Computed values

HSEsol predicts that a sheet of SnInBiTe4 (remark: doubtful) has a conduction band minimum below the vacuum level of 4.88 eV. mTASK gives a nanosheet of Br3In2P3Si2 (remark: doubtful) a conduction band minimum below the vacuum level of 3.25 eV. WC gives a nanosheet of Al2Br3P3Si2 (remark: doubtful) a conduction band minimum below the vacuum level of 3.71 eV. BLYP predicts that a sheet of CdBr2 has a conduction band minimum below the vacuum level of 4.27 eV. BLYP+U predicts that a nanosheet of plutonium tribromide (PuBr3) has a conduction band minimum below the vacuum level of 3.90 eV. WC predicts that a nanosheet of BiGeScTe4 (remark: doubtful) has a conduction band minimum below the vacuum level of 4.87 eV. HSE06@PBE gives a sheet of Cd2SSe (remark: doubtful) a conduction band minimum below the vacuum level of 4.34 eV. r²SCAN predicts that a nanosheet of GaIn3Te4 (+1.5% uniaxial strain along a shortest lattice vector) (remark: doubtful) has a conduction band minimum below the vacuum level of 4.09 eV. HSEsol gives a nanosheet of B3GaN2P2 (+2% uniaxial strain in its plane, at right angles to a shortest lattice vector) (remark: doubtful) a conduction band minimum below the vacuum level of 3.27 eV. r²SCAN predicts that a nanosheet of Ge2S3Se (on the lattice of Sn2S3Se) has a conduction band minimum below the vacuum level of 6.05 eV. GGA-PBEsol gives a nanosheet of Bi2Ge2Se5 (+1% biaxial strain in its plane) a conduction band minimum below the vacuum level of 5.02 eV. r²SCAN predicts that a nanosheet of indium monotelluride (InTe) has a conduction band minimum below the vacuum level of 3.78 eV.